Calculated properties

1. Ir(111) with one fcc-bound O atom per four top-layer Ir atoms (2×2 periodicity), surface Ir atom (bonded to H and 9 Ir, and to Si of the adsorbate; 1.1 Å below the adsorbate-free surface's top heavy atom; one of 4 alike) beside reacted Si2H6 (split into HOSi (with O from the slab, on Ir), 4 × H (on Ir) and SiH (on Ir and O)), surface coverage 0.98 nm⁻²: r2SCAN+rVV10 (remark: other products may be lower) Ir-H bond distance 1.59 Å, length of the shortest iridium–iridium bond 2.70 Å, d_max(Ir–Ir) 2.84 Å, length of the Ir-Si bond to the adsorbed species 2.36 Å